First-principles data

Task: estimate the r2SCAN on r2SCAN+rVV10 geometries result for a surface Zr atom (bonded to 6 O, and to N of the adsorbate; 1.4 Å below the adsorbate-free surface's top heavy atom; one of 2 alike) beside intact adsorbed N2H4 on pristine monoclinic ZrO2(-111) (0.75 nm⁻² coverage).
Answer: Bader charge of Zr (ground state) 2.62 e, Bader charge of Zr (with the core hole, counting its charge) 2.66 e and range of the initial-state Zr 3d5/2 shifts over the like atoms (highest less lowest) 0.10 eV